r2SCAN+rVV10 run on PbHfO4 in Pc finished: density = 10.11 g/cm³, energy above competing phases = 34 meV/atom, cohesive energy = 5.94 eV/atom
DFT-r2SCAN run on AcZrTa5W3 in P4/nmm, tetragonal finished: density = 14.84 g/cm³, cohesive energy = 7.27 eV/atom, states at Fermi level = 0.867 per eV per atom
DFT-r2SCAN run on Li3Ba4AgP2 in R3m, rhombohedral finished: density = 3.87 g/cm³, cohesive energy = 2.93 eV/atom, states at Fermi level = 0.472 per eV per atom
r2SCAN+rVV10 run on I-Cu2WS4 in I-42m, tetragonal finished: density = 4.96 g/cm³, cohesive energy = 4.64 eV/atom
DFT-PBE run on V8Pt in I4/mmm, tetragonal finished: density = 8.17 g/cm³, energy above competing phases = -11 meV/atom, cohesive energy = 5.60 eV/atom, states at Fermi level = 1.04 per eV per atom
r2SCAN+rVV10 run on rhombohedral LaAlO3 in R-3c finished: density = 6.57 g/cm³, energy above competing phases = -102 meV/atom, cohesive energy = 6.99 eV/atom [measured: density 6.51 g/cm³ (rhombohedral perovskite)]
DFT-r2SCAN run on Pr3ZnPO4 in R-3m, rhombohedral finished: density = 6.33 g/cm³, energy above competing phases = 31 meV/atom
DFT-r2SCAN run on Zn2B3O6 in I-43m, cubic finished: density = 4.39 g/cm³, energy above competing phases = 28 meV/atom, cohesive energy = 5.72 eV/atom